Computed values

amorphous InGaZnO_x (In/Ga/Zn molar ratio 1/1/2), O atom (neighbours Zn at 1.88 Å (which has 4 O), In at 2.18 Å (6 O), In at 2.18 Å (6 O), In at 2.27 Å (6 O); 2.42 Å from the defect) with the most spin in its sphere at interstitial H (charge 0; as H on metal; nearest metals Zn at 1.7 Å, In at 1.8 Å, Zn at 2.7 Å, Ga at 3.3 Å and In at 3.4 Å) | DFT (r2SCAN) (remark: a learned potential made the glass; the structure isn't a minimum in HSE06; this form is never the stable one in HSE06) | s-orbital spin population in the atom's PAW sphere 0.004 electrons | spin-up minus spin-down p occupancy of the atom's PAW sphere 0.185 electrons
adsorbate-free (111) surface of CoSi2 with Si/Co/Si as its top three atomic layers, Cl atom (bonded to Si and Co of the surface) of reacted HfCl4 (split into Cl3Hf (on Co and Si) and Cl (on Co and Si)), θ = 0.91 nm⁻² | r2SCAN ΔSCF on r2SCAN+rVV10 geometries (remark: not checked against measurements; other products may be lower) | Cl 2p3/2 CLS vs. Hf-bonded Cl in gas-phase HfCl4 (WF of the adsorbate-free surface added) -2.01 eV | Cl 2p3/2 initial-state shift vs. Hf-bound Cl in HfCl4(g), adsorbate-free surface work function added 0.78 eV | Cl 2p3/2 BE shift due to final-state effects, referenced to Cl bound to Hf in HfCl4 vapor (WF of the adsorbate-free surface added to the BE) -2.79 eV